Computed values

According to r2SCAN+SOC, electrons in CsAlBr4 (Pnma) has an absolute Seebeck coefficient S(T = 900 K) at doping level N = 1e+18 cm⁻³ of -524 μV/K, an absolute Seebeck coefficient S(T = 900 K) at doping level N = 1e+19 cm⁻³ of -329 μV/K and an absolute Seebeck coefficient S(T = 900 K) at doping level N = 1e+20 cm⁻³ of -153 μV/K.
According to HSE06+SOC, free holes in F₇GeY (P2₁) (remark: The holes are so heavy that they may hop rather than move in bands, which the calculation assumes) has an absolute Seebeck coefficient S(T = 900 K) at doping level N = 1e+18 cm⁻³ of 868 μV/K, an absolute Seebeck coefficient S(T = 900 K) at doping level N = 1e+19 cm⁻³ of 669 μV/K, an absolute Seebeck coefficient S(T = 900 K) at doping level N = 1e+20 cm⁻³ of 471 μV/K and an absolute Seebeck coefficient S(T = 900 K) at doping level N = 1e+21 cm⁻³ of 275 μV/K.
According to HSE06+SOC, free holes in strontium trisulfide (P-42₁m) has an absolute Seebeck coefficient S(T = 900 K) at doping level N = 1e+18 cm⁻³ of 833 μV/K, an absolute Seebeck coefficient S(T = 900 K) at doping level N = 1e+19 cm⁻³ of 634 μV/K, an absolute Seebeck coefficient S(T = 900 K) at doping level N = 1e+20 cm⁻³ of 436 μV/K and an absolute Seebeck coefficient S(T = 900 K) at doping level N = 1e+21 cm⁻³ of 238 μV/K.
At the HSE06+SOC level, free holes in rhodium diantimonide (P2₁/c) shows an absolute Seebeck coefficient S(T = 900 K) at doping level N = 1e+18 cm⁻³ of 22 μV/K, an absolute Seebeck coefficient S(T = 900 K) at doping level N = 1e+19 cm⁻³ of 49 μV/K, an absolute Seebeck coefficient S(T = 900 K) at doping level N = 1e+20 cm⁻³ of 185 μV/K and an absolute Seebeck coefficient S(T = 900 K) at doping level N = 1e+21 cm⁻³ of 109 μV/K.
At the HSE06+SOC level, holes in MgO2 (Pa-3) shows an absolute Seebeck coefficient S(T = 900 K) at doping level N = 1e+18 cm⁻³ of 881 μV/K, an absolute Seebeck coefficient S(T = 900 K) at doping level N = 1e+19 cm⁻³ of 682 μV/K, an absolute Seebeck coefficient S(T = 900 K) at doping level N = 1e+20 cm⁻³ of 484 μV/K and an absolute Seebeck coefficient S(T = 900 K) at doping level N = 1e+21 cm⁻³ of 287 μV/K.
At the r2SCAN+SOC level, holes in Ca4SbPO (I4mm) shows an absolute Seebeck coefficient S(T = 900 K) at doping level N = 1e+18 cm⁻³ of 634 μV/K, an absolute Seebeck coefficient S(T = 900 K) at doping level N = 1e+19 cm⁻³ of 438 μV/K, an absolute Seebeck coefficient S(T = 900 K) at doping level N = 1e+20 cm⁻³ of 253 μV/K and an absolute Seebeck coefficient S(T = 900 K) at doping level N = 1e+21 cm⁻³ of 113 μV/K.
At the HSE06+SOC level, free holes in CaO₈Zn₇ (P3m1) shows an absolute Seebeck coefficient S(T = 900 K) at doping level N = 1e+18 cm⁻³ of 818 μV/K, an absolute Seebeck coefficient S(T = 900 K) at doping level N = 1e+19 cm⁻³ of 620 μV/K, an absolute Seebeck coefficient S(T = 900 K) at doping level N = 1e+20 cm⁻³ of 422 μV/K and an absolute Seebeck coefficient S(T = 900 K) at doping level N = 1e+21 cm⁻³ of 226 μV/K.
At the r2SCAN+SOC level, holes in CsCdBr3 (P63/mmc) shows an absolute Seebeck coefficient S(T = 900 K) at doping level N = 1e+18 cm⁻³ of 754 μV/K, an absolute Seebeck coefficient S(T = 900 K) at doping level N = 1e+19 cm⁻³ of 555 μV/K, an absolute Seebeck coefficient S(T = 900 K) at doping level N = 1e+20 cm⁻³ of 358 μV/K and an absolute Seebeck coefficient S(T = 900 K) at doping level N = 1e+21 cm⁻³ of 166 μV/K.
According to HSE06+SOC, holes in Ag4Bi3InS8 (R-3m) has an absolute Seebeck coefficient S(T = 900 K) at doping level N = 1e+18 cm⁻³ of 28 μV/K, an absolute Seebeck coefficient S(T = 900 K) at doping level N = 1e+19 cm⁻³ of 62 μV/K, an absolute Seebeck coefficient S(T = 900 K) at doping level N = 1e+20 cm⁻³ of 227 μV/K and an absolute Seebeck coefficient S(T = 900 K) at doping level N = 1e+21 cm⁻³ of 144 μV/K.
At the r2SCAN+SOC level, electron carriers in strontium molybdate(VI) (Cmcm) shows an absolute Seebeck coefficient S(T = 900 K) at doping level N = 1e+18 cm⁻³ of -705 μV/K, an absolute Seebeck coefficient S(T = 900 K) at doping level N = 1e+19 cm⁻³ of -507 μV/K, an absolute Seebeck coefficient S(T = 900 K) at doping level N = 1e+20 cm⁻³ of -311 μV/K and an absolute Seebeck coefficient S(T = 900 K) at doping level N = 1e+21 cm⁻³ of -135 μV/K.
According to r2SCAN+SOC, holes in MgZnSeS (R3m) has an absolute Seebeck coefficient S(T = 900 K) at doping level N = 1e+18 cm⁻³ of 668 μV/K, an absolute Seebeck coefficient S(T = 900 K) at doping level N = 1e+19 cm⁻³ of 470 μV/K, an absolute Seebeck coefficient S(T = 900 K) at doping level N = 1e+20 cm⁻³ of 280 μV/K and an absolute Seebeck coefficient S(T = 900 K) at doping level N = 1e+21 cm⁻³ of 128 μV/K.
At the HSE06+SOC level, electron carriers in strontium hydrogen selenite (P-1) shows an absolute Seebeck coefficient S(T = 900 K) at doping level N = 1e+18 cm⁻³ of -824 μV/K, an absolute Seebeck coefficient S(T = 900 K) at doping level N = 1e+19 cm⁻³ of -626 μV/K, an absolute Seebeck coefficient S(T = 900 K) at doping level N = 1e+20 cm⁻³ of -428 μV/K and an absolute Seebeck coefficient S(T = 900 K) at doping level N = 1e+21 cm⁻³ of -230 μV/K.
At the HSE06+SOC level, holes in In3AsTe3 (Cm) shows an absolute Seebeck coefficient S(T = 900 K) at doping level N = 1e+18 cm⁻³ of -106 μV/K, an absolute Seebeck coefficient S(T = 900 K) at doping level N = 1e+19 cm⁻³ of 287 μV/K, an absolute Seebeck coefficient S(T = 900 K) at doping level N = 1e+20 cm⁻³ of 230 μV/K and an absolute Seebeck coefficient S(T = 900 K) at doping level N = 1e+21 cm⁻³ of 66 μV/K.
According to r2SCAN+SOC, electron carriers in C₃KN₃O₄ (C2/m) (remark: The undoped crystal's own electrons and holes change the coefficient by 10 μV/K or more up to 10¹⁸ per cm³ at 900 K, and the second set's often at heavier doping and lower temperature too. Those values hang on the gap, and on giving electrons and holes the same relaxation time. r2SCAN usually makes a gap too narrow. HSE06 gives these bands a gap of 1.61 eV) has an absolute Seebeck coefficient S(T = 900 K) at doping level N = 1e+18 cm⁻³ of -565 μV/K, an absolute Seebeck coefficient S(T = 900 K) at doping level N = 1e+19 cm⁻³ of -518 μV/K, an absolute Seebeck coefficient S(T = 900 K) at doping level N = 1e+20 cm⁻³ of -322 μV/K and an absolute Seebeck coefficient S(T = 900 K) at doping level N = 1e+21 cm⁻³ of -127 μV/K.
According to r2SCAN+SOC, free holes in KPt₂S₃ (R-3m) (remark: The undoped crystal's own electrons and holes change the coefficient by 10 μV/K or more up to 10¹⁸ per cm³ at 900 K, and the second set's often at heavier doping and lower temperature too. Those values hang on the gap, and on giving electrons and holes the same relaxation time. r2SCAN usually makes a gap too narrow. HSE06 gives these bands a gap of 2.03 eV) has an absolute Seebeck coefficient S(T = 900 K) at doping level N = 1e+18 cm⁻³ of 608 μV/K, an absolute Seebeck coefficient S(T = 900 K) at doping level N = 1e+19 cm⁻³ of 580 μV/K, an absolute Seebeck coefficient S(T = 900 K) at doping level N = 1e+20 cm⁻³ of 383 μV/K and an absolute Seebeck coefficient S(T = 900 K) at doping level N = 1e+21 cm⁻³ of 188 μV/K.
According to HSE06+SOC, holes in BaAu2Se2 (I41/amd) has an absolute Seebeck coefficient S(T = 900 K) at doping level N = 1e+18 cm⁻³ of 694 μV/K, an absolute Seebeck coefficient S(T = 900 K) at doping level N = 1e+19 cm⁻³ of 496 μV/K, an absolute Seebeck coefficient S(T = 900 K) at doping level N = 1e+20 cm⁻³ of 300 μV/K and an absolute Seebeck coefficient S(T = 900 K) at doping level N = 1e+21 cm⁻³ of 117 μV/K.
According to HSE06+SOC, electron carriers in AsSb₃Sn₂Zn₂ (C2) has an absolute Seebeck coefficient S(T = 900 K) at doping level N = 1e+18 cm⁻³ of -218 μV/K, an absolute Seebeck coefficient S(T = 900 K) at doping level N = 1e+19 cm⁻³ of -274 μV/K and an absolute Seebeck coefficient S(T = 900 K) at doping level N = 1e+20 cm⁻³ of -149 μV/K.
At the HSE06+SOC level, electron carriers in tantalum(IV) chloride (C2/m) shows an absolute Seebeck coefficient S(T = 900 K) at doping level N = 1e+18 cm⁻³ of -739 μV/K, an absolute Seebeck coefficient S(T = 900 K) at doping level N = 1e+19 cm⁻³ of -540 μV/K, an absolute Seebeck coefficient S(T = 900 K) at doping level N = 1e+20 cm⁻³ of -342 μV/K and an absolute Seebeck coefficient S(T = 900 K) at doping level N = 1e+21 cm⁻³ of -144 μV/K.
At the r2SCAN+SOC level, electrons in Cu2CdSiTe2S2 (Fmm2) (remark: The undoped crystal's own electrons and holes change the coefficient by 10 μV/K or more up to 10¹⁹ per cm³ at 900 K, and the second set's often at heavier doping and lower temperature too. Those values hang on the gap, and on giving electrons and holes the same relaxation time. r2SCAN usually makes a gap too narrow. HSE06 gives these bands a gap of 1.14 eV) shows an absolute Seebeck coefficient S(T = 900 K) at doping level N = 1e+18 cm⁻³ of -270 μV/K, an absolute Seebeck coefficient S(T = 900 K) at doping level N = 1e+19 cm⁻³ of -324 μV/K and an absolute Seebeck coefficient S(T = 900 K) at doping level N = 1e+20 cm⁻³ of -164 μV/K.
At the HSE06+SOC level, holes in Sr3Al2Sn2 (Immm) shows an absolute Seebeck coefficient S(T = 900 K) at doping level N = 1e+18 cm⁻³ of -7 μV/K, an absolute Seebeck coefficient S(T = 900 K) at doping level N = 1e+19 cm⁻³ of -7 μV/K, an absolute Seebeck coefficient S(T = 900 K) at doping level N = 1e+20 cm⁻³ of -8 μV/K and an absolute Seebeck coefficient S(T = 900 K) at doping level N = 1e+21 cm⁻³ of -11 μV/K.
At the HSE06+SOC level, electron carriers in scheelite thorium orthogermanate shows an absolute Seebeck coefficient S(T = 900 K) at doping level N = 1e+18 cm⁻³ of -616 μV/K, an absolute Seebeck coefficient S(T = 900 K) at doping level N = 1e+19 cm⁻³ of -420 μV/K, an absolute Seebeck coefficient S(T = 900 K) at doping level N = 1e+20 cm⁻³ of -247 μV/K and an absolute Seebeck coefficient S(T = 900 K) at doping level N = 1e+21 cm⁻³ of -140 μV/K.
At the r2SCAN+SOC level, electron carriers in Ba₂CaS₃ (P-3m1) shows an absolute Seebeck coefficient S(T = 900 K) at doping level N = 1e+18 cm⁻³ of -646 μV/K, an absolute Seebeck coefficient S(T = 900 K) at doping level N = 1e+19 cm⁻³ of -448 μV/K, an absolute Seebeck coefficient S(T = 900 K) at doping level N = 1e+20 cm⁻³ of -254 μV/K and an absolute Seebeck coefficient S(T = 900 K) at doping level N = 1e+21 cm⁻³ of -89 μV/K.
According to HSE06 hybrid DFT, electron carriers in rock-salt terbium monoantimonide has an absolute Seebeck coefficient S(T = 900 K) at doping level N = 1e+18 cm⁻³ of -12 μV/K, an absolute Seebeck coefficient S(T = 900 K) at doping level N = 1e+19 cm⁻³ of -12 μV/K, an absolute Seebeck coefficient S(T = 900 K) at doping level N = 1e+20 cm⁻³ of -13 μV/K and an absolute Seebeck coefficient S(T = 900 K) at doping level N = 1e+21 cm⁻³ of -24 μV/K.
According to r2SCAN+SOC, electrons in CaGaO(BO3) (Ccc2) has an absolute Seebeck coefficient S(T = 900 K) at doping level N = 1e+18 cm⁻³ of -552 μV/K, an absolute Seebeck coefficient S(T = 900 K) at doping level N = 1e+19 cm⁻³ of -355 μV/K and an absolute Seebeck coefficient S(T = 900 K) at doping level N = 1e+20 cm⁻³ of -170 μV/K.
At the HSE06+SOC level, electrons in Sn3As2S6 (P-3) shows an absolute Seebeck coefficient S(T = 900 K) at doping level N = 1e+18 cm⁻³ of -134 μV/K, an absolute Seebeck coefficient S(T = 900 K) at doping level N = 1e+19 cm⁻³ of -541 μV/K, an absolute Seebeck coefficient S(T = 900 K) at doping level N = 1e+20 cm⁻³ of -368 μV/K and an absolute Seebeck coefficient S(T = 900 K) at doping level N = 1e+21 cm⁻³ of -176 μV/K.
According to r2SCAN+SOC, electrons in K2CN2 (C2/m) has an absolute Seebeck coefficient S(T = 900 K) at doping level N = 1e+18 cm⁻³ of -592 μV/K, an absolute Seebeck coefficient S(T = 900 K) at doping level N = 1e+19 cm⁻³ of -394 μV/K, an absolute Seebeck coefficient S(T = 900 K) at doping level N = 1e+20 cm⁻³ of -204 μV/K and an absolute Seebeck coefficient S(T = 900 K) at doping level N = 1e+21 cm⁻³ of -65 μV/K.
At the r2SCAN+SOC level, electron carriers in Cd₄Se₃Te (R3m) (remark: The undoped crystal's own electrons and holes change the coefficient by 10 μV/K or more up to 10¹⁸ per cm³ at 600 K and up to 10¹⁹ at 900 K, and the second set's often at heavier doping and lower temperature too. Those values hang on the gap, and on giving electrons and holes the same relaxation time. r2SCAN usually makes a gap too narrow. HSE06 gives these bands a gap of 0.63 eV) shows an absolute Seebeck coefficient S(T = 900 K) at doping level N = 1e+18 cm⁻³ of -154 μV/K and an absolute Seebeck coefficient S(T = 900 K) at doping level N = 1e+19 cm⁻³ of -158 μV/K.
According to HSE06+SOC, electrons in 3C-SiC (F-43m) has an absolute Seebeck coefficient S(T = 900 K) at doping level N = 1e+18 cm⁻³ of -582 μV/K, an absolute Seebeck coefficient S(T = 900 K) at doping level N = 1e+19 cm⁻³ of -385 μV/K, an absolute Seebeck coefficient S(T = 900 K) at doping level N = 1e+20 cm⁻³ of -196 μV/K and an absolute Seebeck coefficient S(T = 900 K) at doping level N = 1e+21 cm⁻³ of -61 μV/K.
According to r2SCAN+SOC, free holes in AsSe₃Te (P2₁/m) (remark: The undoped crystal's own electrons and holes change the coefficient by 10 μV/K or more up to 10²¹ per cm³ at 300 K, up to 10²¹ at 600 K and up to 10²¹ at 900 K, and the second set's often at heavier doping and lower temperature too. Those values, of which some even have their sign reversed, hang on the overlap, and on giving electrons and holes the same relaxation time. r2SCAN can close a real gap. HSE06 gives these bands no gap) has an absolute Seebeck coefficient S(T = 900 K) at doping level N = 1e+18 cm⁻³ of 2 μV/K, an absolute Seebeck coefficient S(T = 900 K) at doping level N = 1e+19 cm⁻³ of 2 μV/K, an absolute Seebeck coefficient S(T = 900 K) at doping level N = 1e+20 cm⁻³ of 2 μV/K and an absolute Seebeck coefficient S(T = 900 K) at doping level N = 1e+21 cm⁻³ of -1 μV/K.
At the HSE06+SOC level, electron carriers in MgH₄C₄O₆ (C2/c) shows an absolute Seebeck coefficient S(T = 900 K) at doping level N = 1e+18 cm⁻³ of -786 μV/K, an absolute Seebeck coefficient S(T = 900 K) at doping level N = 1e+19 cm⁻³ of -588 μV/K, an absolute Seebeck coefficient S(T = 900 K) at doping level N = 1e+20 cm⁻³ of -389 μV/K and an absolute Seebeck coefficient S(T = 900 K) at doping level N = 1e+21 cm⁻³ of -189 μV/K.
At the HSE06 hybrid DFT level, electron carriers in erbium oxysulphide (P-3m1) shows an absolute Seebeck coefficient S(T = 900 K) at doping level N = 1e+18 cm⁻³ of -666 μV/K, an absolute Seebeck coefficient S(T = 900 K) at doping level N = 1e+19 cm⁻³ of -468 μV/K, an absolute Seebeck coefficient S(T = 900 K) at doping level N = 1e+20 cm⁻³ of -275 μV/K and an absolute Seebeck coefficient S(T = 900 K) at doping level N = 1e+21 cm⁻³ of -114 μV/K.
According to r2SCAN+SOC, holes in BaCO3 (Pmmn) has an absolute Seebeck coefficient S(T = 900 K) at doping level N = 1e+18 cm⁻³ of 808 μV/K, an absolute Seebeck coefficient S(T = 900 K) at doping level N = 1e+19 cm⁻³ of 610 μV/K, an absolute Seebeck coefficient S(T = 900 K) at doping level N = 1e+20 cm⁻³ of 412 μV/K and an absolute Seebeck coefficient S(T = 900 K) at doping level N = 1e+21 cm⁻³ of 219 μV/K.